CH3 adsorbate on Rh(111) predosed with 1.3 hfac per square nanometre, 1.57 nm² cell, hfac: hexafluoroacetylacetonate by rev-vdW-DF2 → nearest surface Rh distance from adsorbate C 2.25 Å, carbon–hydrogen bond length in the adsorbate 1.12 Å